Computed values

* 3C-GaP, N incorporated on the P sublattice complexed with a Ga vacancy, charge -2, spin 1/2, about C1 symmetry, nucleus: N with 3 Ga at 1.91 Å, part of the defect, 4.11 Å from the atom with the most spin: r2SCAN on HSE06 geometries quadrupolar coupling constant CQ for nitrogen-14 -3.41 MHz, Voronoi atomic spin population ρ 0.003 electrons
* gaseous GaPhCl2, name: dichloro(phenyl)gallium: binary-encounter-Bethe (BEB) theory on G0W0 levels//ωB97X-D3(BJ) (remark: not checked against measurements) electron energy at the peak of the ionisation cross section 72 eV
* Ti2AlN in P63/mmc, Cl trapped at a vacancy of Ti, Cl next to 3 Ti, one Al atom moved from its own site to a site of Ti, including the vacancy's formation, Cl taken from HCl with release of H2, removed Ti referred to the pure element: PBEsol on rescaled r2SCAN geometries (remark: not checked against measurements) heat of solution without zero-point correction 3.70 eV, solution energy with zero-point vibrational energy (ZPVE) evaluated at the r2SCAN level 3.70 eV
* α-cristobalite SiO2(101) slab with single (Q3) silanols at a coverage of 4.9 nm⁻², surface O atom (bonded to H and Si, and to Ru of the adsorbate; level with the adsorbate-free surface's top heavy atom) beside the adsorbed product of the step O-Ru(C5H5)* + O3 → O-Ru(C5H5O3)* (earlier: RuCp2 binds at O-H and loses Cp as CpH), coverage 0.61 × 10¹⁴ cm⁻²: r2SCAN on r2SCAN+rVV10 geometries (remark: the product may have lower forms) ground-state partial charge on O from Bader analysis -1.43 e, Bader charge on O in the core-hole state, including the charge of the hole -0.89 e
* gas-phase dissociative electron attachment e⁻ + SiF(NMe2)2 → Si(NMe2)2 + F⁻: CCSD(T)//ωB97X-D3(BJ) (remark: not checked against measurements) minimum energy thermochemically required for the reaction at 0 K 1.29 eV
* 4H-SiC, Ca incorporated on the Si sublattice, 4H polytype, charge -1, spin 1/2, on the quasi-cubic site of Si, about Cs symmetry, nucleus: Si with 4 C at 1.86 to 1.90 Å, 1.86 Å from the atom with the most spin, mean of 3 alike: PBEsol on HSE06 geometries Voronoi atomic spin population ρ 0.007 electrons
* amorphous In-Ga mixed oxide with a molar In-to-Ga ratio of 1:5, Ga atom (bonded to 4 O; 3.52 Å from the defect) at an O vacancy holding one H (charge -1; as H on metal; the missing O was bonded to 1 In and 2 Ga; nearest metals In at 1.9 Å, Ga at 2.0 Å, Ga at 2.8 Å, Ga at 3.5 Å and Ga at 3.6 Å): HSE06 on r2SCAN geometries (remark: such values missed their lab check; a learned potential made the glass; it may ionize in a larger cell; metals trap two of the electrons, and in HSE06 such forms are almost never as stable as charge +1) C_Q (e²qQ/h) of ⁷¹Ga 16.4 MHz
* Ni(PF3)4* → Ni(PF3)3* + PF3* over NiSi(111) terminated by Ni and Si, CH3 precoverage 3.9 nm⁻², cell cross-section 1.54 nm^2: optB88-vdW//rev-vdW-DF2 (remark: the same calculation in rev-vdW-DF2 missed its lab check on clean surfaces' barriers; the barrier may be too high, as the path starts above the reactants' lowest state) Ea from the adsorbed reactant 1.29 eV, TS energy vs. gas-phase reactant 0.56 eV